Within r2SCANh, a Ti-on-Sc substitution in rhombohedral AgScRb2F6 [R-3, no. 148] (on 1 of 4 sublattice sites) is found to have a theoretical width of the largest electronic gap close to EF of 2.618 eV, a theoretical E_LUMO − E_HOMO of 2.185 eV, a net spin magnetic moment per cell of 1 μ_B and a maximum spin magnetic moment on a single atom of 0.784 μ_B.